First-principles data

- clean (001) face of HfO2 in the monoclinic phase, C atom (in C3H9Si; bonded to 3 H and Si; C-Si 1.88 Å) of reacted SiHMe3 (split into C3H9Si (on Hf and O) and H (on Hf)), θ = 0.95 nm⁻²: r2SCAN ΔSCF on r2SCAN+rVV10 geometries (remark: its lab check passed, but had no case like this; the surface is metastable, as it has a lower form; other products may be lower) core-level C 1s binding energy (from the vacuum level of the adsorbate-free surface, calibrated to one measured line) 289.94 eV
- buckled-dimer Si0.5Ge0.5(100)p(2×2) surface without adsorbates, C atom (in C2H6N; bonded to 3 H and N; one of 2 alike) of reacted Sn(NMe2)4 (split into C6H18N3Sn (on Ge and Si) and C2H6N (on Si)), θ = 0.82 nm⁻²: PBEsol ΔSCF on r2SCAN+rVV10 geometries (remark: its lab check passed, but had no case like this; one random arrangement of the alloy; other products may be lower) core-level C 1s binding energy (from the vacuum level of the adsorbate-free surface, calibrated to one measured line) 290.27 eV